Formula; Case; Method; Remark; Minimum adsorbate–surface F–Al distance [Å]
atomic F on F-precovered (11.7 nm⁻²) Al/Ir-terminated IrAl(110); cell cross-section 1.02 nm^2; rev-vdW-DF2; "the surface itself rearranges; the layer rearranges into a lower form than its reference; an adsorbed state may be short-lived; the layer has a lower arrangement that the search missed; may include a further rebuilding of the surface"; 1.83